Simulation summary

Q: What does r²SCAN+rVV10 give for InF<sub>3</sub> (space group #167)?
A: The crystal density is 5.10 g cm⁻³, the formation energy ΔE<sub>cp</sub> relative to the most competing phases is 7 meV per atom and the E<sub>coh</sub> per atom is 4.13 eV atom⁻¹.
In the lab, it shows a density of 4.39 g/cm³ (hexagonal, 298 K) and a cohesive energy of 4.31 eV per atom (heats of formation).

Q: What does r2SCAN give for CrV2O7 (space group C2)?
A: The crystal density is 3.49 g cm⁻³, the formation energy ΔE<sub>cp</sub> relative to the most competing phases is 52 meV per atom, the E<sub>coh</sub> per atom is 5.61 eV atom⁻¹ and the density of states at the Fermi level is 0.07 per eV per atom.

Q: What does r2SCAN give for TiIn (space group #123)?
A: The crystal density is 7.13 g cm⁻³, the E<sub>coh</sub> per atom is 3.80 eV atom⁻¹ and the density of states at the Fermi level is 0.69 per eV per atom.

Q: What does r2SCAN give for Y<sub>4</sub>Cu<sub>4</sub>O<sub>9</sub> (space group #160)?
A: The crystal density is 5.09 g cm⁻³, the formation energy ΔE<sub>cp</sub> relative to the most competing phases is 54 meV per atom and the E<sub>coh</sub> per atom is 5.88 eV atom⁻¹.

Q: What does PBE give for LaRhAs (space group P63/mmc)?
A: The crystal density is 7.89 g cm⁻³, the formation energy ΔE<sub>cp</sub> relative to the most competing phases is 23 meV per atom, the E<sub>coh</sub> per atom is 5.43 eV atom⁻¹ and the density of states at the Fermi level is 1.09 per eV per atom.

Q: What does r²SCAN+rVV10 give for Rb<sub>6</sub>As<sub>2</sub>Te<sub>7</sub> (space group #2)?
A: The crystal density is 4.64 g cm⁻³, the formation energy ΔE<sub>cp</sub> relative to the most competing phases is 26 meV per atom and the E<sub>coh</sub> per atom is 2.73 eV atom⁻¹.

Q: What does PBE give for CuCdF4 (space group R-3)?
A: The crystal density is 4.35 g cm⁻³, the formation energy ΔE<sub>cp</sub> relative to the most competing phases is 45 meV per atom and the E<sub>coh</sub> per atom is 3.29 eV atom⁻¹.

Task: estimate the r2SCAN result for TaVGeC (space group #187).
Answer: crystal density 10.11 g cm⁻³, formation energy ΔE<sub>cp</sub> relative to the most competing phases 30 meV per atom, E<sub>coh</sub> per atom 6.54 eV atom⁻¹ and density of states at the Fermi level 0.39 per eV per atom

Task: estimate the r²SCAN+rVV10 result for NaInTe<sub>2</sub> (space group #122).
Answer: crystal density 4.39 g cm⁻³, formation energy ΔE<sub>cp</sub> relative to the most competing phases 23 meV per atom and E<sub>coh</sub> per atom 2.90 eV atom⁻¹

Task: estimate the r2SCAN result for NiCrO(AsO<sub>4</sub>) (space group #15).
Answer: crystal density 4.85 g cm⁻³, formation energy ΔE<sub>cp</sub> relative to the most competing phases 23 meV per atom and E<sub>coh</sub> per atom 4.79 eV atom⁻¹

Q: What does r²SCAN+rVV10 give for InTaS3I (space group P-1)?
A: The crystal density is 4.11 g cm⁻³, the formation energy ΔE<sub>cp</sub> relative to the most competing phases is 150 meV per atom and the E<sub>coh</sub> per atom is 4.42 eV atom⁻¹.

Q: What does rev-vdW-DF2 give for matlockite-type CaBrF?
A: The crystal density is 3.84 g cm⁻³ and the formation energy ΔE<sub>cp</sub> relative to the most competing phases is -28 meV per atom.